Simulation summary

With ωB97M-V//ωB97X-D3(BJ), we obtain for the gas-phase electron-impact dissociative ionization e + SnF4 → SnF3⁺ + F + 2e (remark: not checked against measurements) a thermochemical reaction threshold ΔE(0 K) of 14.65 eV. With harmonic transition-state theory on optB88-vdW//rev-vdW-DF2, we obtain for decomposition of surface-bound cyclo[CH(SiCl3)CHCHCHCH] to surface cyclopentadienyl and surface SiCl3 on NiSi(111) terminated by both Ni and Si (remark: the same calculation in rev-vdW-DF2 missed its lab check on barriers) a log10(kf/s⁻¹) at 200 °C of 0.3, a log10(kf/s⁻¹) at 300 °C of 2.7, a log10(kf/s⁻¹) at 400 °C of 4.4, a common logarithm of the rate constant of the back reaction in s⁻¹ per site, at 300 °C and unit coverages of -4.7 and a reactive sticking coefficient at 300 °C (log10) of -0.7.